{"formula": "(100) ferroelectric orthorhombic ZrO2 surface", "case": "10.6 Å thick film", "xc": "PBE", "remark": "doubtful: the cells may differ in a second way, such as a distortion that only some of them made, so their differences needn't come from the stated change", "electron affinity χ [eV]": 3.33, "experiment": "ZrO2 (phase not stated): electron affinity 2.5 eV"}
{"formula": "(110) NaCl-type SrS surface", "case": "8.5 Å thick film", "xc": "PBE", "electron affinity χ [eV]": 1.99}
{"formula": "ordered GaP0.5Sb0.5", "case": "(11-20) thin film, roughly 8 Å in thickness, a {110} face of the cubic parent, outermost antimony substituted with arsenic", "xc": "PBE", "electron affinity χ [eV]": 4.04}
{"formula": "(010) In3PAsSb surface", "sg": "Cm, no. 8", "case": "6.5 Å thick film", "xc": "WC", "electron affinity χ [eV]": 4.45}
{"formula": "(100) PdCs2I6 surface", "sg": "I4/mmm, no. 139", "case": "13.8 Å thick film", "xc": "HSE06@PBE", "electron affinity χ [eV]": 5.13}
{"formula": "(100) ZnNaP surface", "sg": "P4/nmm, no. 129", "case": "12.0 Å thick film", "xc": "LAK", "electron affinity χ [eV]": 2.59}
{"formula": "Janus SnSSe", "case": "2D slab, 1-layer", "xc": "HSE06@PBE", "remark": "doubtful", "electron affinity χ [eV]": 5.18}
{"formula": "zinc-blende SiGe", "sg": "F-43m", "case": "(110) surface, 15.8 Å film, hydrogen-capped", "xc": "PBE0@PBE", "electron affinity χ [eV]": 3.00}